First-principles data

Ba3NBi in P63/mmc, (10-10) surface, 20.2 Å film by PET-MAD-S 1.6 (machine-learned potential) → surface energy 0.41 J/m²
hexagonal AlNb$_{3}$C$_{2}$ in P6$_{3}$/mmc, #194, substitutional Ga on the Al site (Ga$_{\mathrm{Al}}$), 25% Ga by DFT-PBE → density of states within about 0.4 eV of the Fermi level 0.310 states/eV per atom